{"formula": "MgSnO₃ (magnesium tin oxide)", "case": "slab cut parallel to the (0001) plane, about 10 Å thick, with Zn for the outermost Mg", "xc": "revPBE+D3", "ionization energy [eV]": 6.73}
{"formula": "SiGe₅P₆", "case": "2D slab", "xc": "DFT-PBEsol", "remark": "doubtful: the result may have an error that comes from the set-up or the analysis", "ionization energy [eV]": 5.70}